SnSi4Ge5 (space group Cm), +2.4% uniaxial strain along [001]; PBEsol (remark: doubtful: the gap is so narrow that the bands may be inverted); conduction-band effective mass: 0.13 m_0
ScInN2 (space group R-3m), +4.5% uniaxial strain along [1-100], other dimensions held; PBE; conduction-band effective mass: 0.19 m_0
hexagonal Ge2Sb2Te5 (space group P-3m1), uniaxial strain ∥ [11-20]: -1%; optB88-vdW; conduction-band effective mass: 0.11 m_0
ilmenite NaSbO3 (space group R-3), (0001) biaxial strain, ε = +1%; r2SCAN; conduction-band effective mass: 0.40 m_0